Compound	Space group	Case	Method	Cell volume per atom [Å3/atom]
InGa3P4	Cm	+3.6% biaxial strain in the (100) plane	GFN1-xTB (tight binding)	24.3
ordered Sc0.8Al0.2N	R-3m, no. 166	+3% biaxial strain parallel to (0001)	MACE-MPA-0+D3(BJ) (machine-learned potential)	11.1